First-principles data

* BaInAs (space group P3m1): SevenNet-0+D3(BJ) (machine-learned potential) K0 35 GPa
* NbSi4C3Ge2 (space group P3m1), under 6 GPa: WC near-Fermi-level density of states (DOS, window half-width ≈ 0.2 eV) 0.364 states/eV per atom
* alpha-TiO (space group C2/m), -1% biaxial strain in the (001) plane: r²SCAN d_max from O to its first coordination shell 2.149 Å, lattice strain perpendicular to the (001) planes 0.701 %
* zinc-blende ZnSe (space group F-43m), +1.2% biaxial strain in the (001) plane: WC calculated min. direct gap 1.224 eV; vs measured: unstrained ZnSe (cubic, F-43m): band gap 2.6 eV
* Hf3Ge3N8 (space group R3): SevenNet-0 (machine-learned potential) lowest optical phonon frequency at Γ (imaginary shown as negative) 75.89 cm^-1
* K2TaNbO6 (space group C2): GGA-PBEsol mean atomic volume 16 Å³/atom
* fct CoPt, ferromagnetic (110) sheets with alternating magnetization: GGA-PBE (remark: doubtful: it includes the strain energy of another functional's geometry) energy difference ΔE relative to the calculation started from ferromagnetic (FM) order 352.4 meV per Co atom
* rhombohedral GeTe, -1.5% biaxial (11-20) strain at constant perpendicular cell length: SevenNet-0 (machine-learned potential) E(ε) − E(0) 2.690 meV atom⁻¹, average of the two in-plane principal stresses (tension taken as positive) -1.066 GPa
* Ta2Pt2SSe7 (space group Pm), under biaxial strain of +0.75% in the (001) plane: DFT-LDA calculated VBM–CBM gap 0.0 eV
* ScInN2 (space group R-3m): r²SCAN (remark: doubtful: it includes the strain energy of another functional's geometry) E_form -1.1 eV atom⁻¹
* TiSn2S5Se (space group P3m1), [0001] axis strained uniaxially by +2.25%: PBE+D3(BJ) (remark: doubtful: the gap is so narrow that the bands may be crossed or inverted) calculated VBM–CBM gap 0.0 eV
* alpha-Sn, [001] axis strained uniaxially by +0.8%: LDA (VWN)+SOC near-Fermi-level density of states (DOS, window half-width ≈ 0.2 eV) 0.106 states/eV per atom